First-principles data

compound, symmetry, case, method, result
Zr2Si2TeSe, P4mm, +1% biaxial strain in the (110) plane, HSE06, lowest zone-center optical phonon frequency (negative if imaginary) 84.86 cm-1
HfTaAlC, P-6m2, -, PBEsol, lowest zone-center optical phonon frequency (negative if imaginary) 59.59 cm-1; phonon-limited in-plane resistivity ρab at 300 K 23.60 μΩ cm; c-axis electron-phonon resistivity at 300 K 33.61 μΩ cm; λep 0.269; electron mean free path at 300 K 8.652 nm
Sn4SSe3, R-3m, in the Pb4SSe3 lattice, r2SCAN, lowest zone-center optical phonon frequency (negative if imaginary) -91.31 cm-1
KPS2, P-3m1, -, LDA, lowest zone-center optical phonon frequency (negative if imaginary) -84.49 cm-1
RuCuZn, P4/nmm, in the RuCuAl lattice, r2SCAN, lowest zone-center optical phonon frequency (negative if imaginary) 114.6 cm-1
Ta5Pt, Cmmm, -, EAM (force field), lowest zone-center optical phonon frequency (negative if imaginary) 69.09 cm-1
In4Sb3Bi, P-43m, -, PBEsol, lowest zone-center optical phonon frequency (negative if imaginary) 29.38 cm-1
Mg4Te3S, Cm, -, r2SCAN, lowest zone-center optical phonon frequency (negative if imaginary) 43.83 cm-1
LiCa2AgI6, R3, -, PBEsol, lowest zone-center optical phonon frequency (negative if imaginary) 33.52 cm-1; mean high-frequency relative permittivity 4.541; n∞ (orientational average) 2.131; refractive index difference ne − no 0.012
Hf3Se2, I4/mmm, -, rVV10, lowest zone-center optical phonon frequency (negative if imaginary) 70.05 cm-1
In4P3Sb, Amm2, -, PET-OMat-S+D3(BJ) (machine-learned potential), lowest zone-center optical phonon frequency (negative if imaginary) 29.80 cm-1
HgCd5S2Te4, P3m1, -, PBEsol, lowest zone-center optical phonon frequency (negative if imaginary) 16.25 cm-1; Tr(κL)/3 at 300 K 1.493 W m-1 K-1; κph(300 K) perpendicular to the c axis 1.687 W m-1 K-1; isotropic average of the lattice thermal conductivity tensor at 300 K in the absence of isotopic disorder 1.503 W m-1 K-1
L12 VIr3, -, -, HSE06, lowest zone-center optical phonon frequency (negative if imaginary) 118.2 cm-1
Cd2ZnSeTe2, I-4m2, -, Stillinger-Weber (force field), lowest zone-center optical phonon frequency (negative if imaginary) 64.08 cm-1
Ag4Hg, Immm, -, HSE06, lowest zone-center optical phonon frequency (negative if imaginary) 43.59 cm-1
LiBaSF, P4/nmm, -, PET-MAD-S 1.6 (machine-learned potential), lowest zone-center optical phonon frequency (negative if imaginary) 83.65 cm-1
Mg3SnTe4, P4/mmm, -, HSE06, lowest zone-center optical phonon frequency (negative if imaginary) 39.25 cm-1
IrRh5Ni3, P31m, in the Co5IrNi3 lattice, r2SCAN, lowest zone-center optical phonon frequency (negative if imaginary) 127.8 cm-1
Zr2S3Se, Pm, -, rVV10, lowest zone-center optical phonon frequency (negative if imaginary) 64.02 cm-1
BiAlO2S, P4mm, -, HISS, lowest zone-center optical phonon frequency (negative if imaginary) 120.3 cm-1
Ru3Pt2Ni, P4/mmm, "+1.5% (100) biaxial strain, out-of-plane dimension fixed", MACE-MPA-0 (machine-learned potential), lowest zone-center optical phonon frequency (negative if imaginary) 77.19 cm-1
NaYLuF7, Amm2, -, PBEsol, lowest zone-center optical phonon frequency (negative if imaginary) -94.61 cm-1; mean high-frequency relative permittivity 2.123; n∞ (orientational average) 1.457
Zn5Se3Te2, Imm2, -, Stillinger-Weber (force field), lowest zone-center optical phonon frequency (negative if imaginary) 61.53 cm-1
GeTiO4, P21/c, -, r2SCAN, lowest zone-center optical phonon frequency (negative if imaginary) 67.09 cm-1; Tr(κL)/3 at 300 K 9.228 W m-1 K-1; isotropic average of the lattice thermal conductivity tensor at 300 K in the absence of isotopic disorder 9.310 W m-1 K-1
SrCaLa4In2N2, I4/mmm, +3.6% uniaxial strain along [110], HSE06, lowest zone-center optical phonon frequency (negative if imaginary) -145.7 cm-1
ScAl4Sb5, I-4, -, PBEsol, lowest zone-center optical phonon frequency (negative if imaginary) 57.48 cm-1; mean high-frequency relative permittivity 11.90; n∞ (orientational average) 3.449
In3Al3P2Sb4, P3m1, -, PET-OMAD-S (machine-learned potential), lowest zone-center optical phonon frequency (negative if imaginary) 27.46 cm-1
Sc2Se3 (scandium sesquiselenide), Pnma, +1.5% isotropic strain within the (001) plane, SevenNet-0 (machine-learned potential), lowest zone-center optical phonon frequency (negative if imaginary) 37.01 cm-1
ZrNbSi2As2, P4mm, -, HSE06, lowest zone-center optical phonon frequency (negative if imaginary) 103.9 cm-1
Ba2HgTe2F2, P-4m2, -, PBEsol+D3, lowest zone-center optical phonon frequency (negative if imaginary) 40.42 cm-1
YScO4, Cm, P = 9 GPa, PBEsol, lowest zone-center optical phonon frequency (negative if imaginary) 170.0 cm-1
AsSeCl, P3m1, P = 2 GPa, HSE06+D3, lowest zone-center optical phonon frequency (negative if imaginary) 102.3 cm-1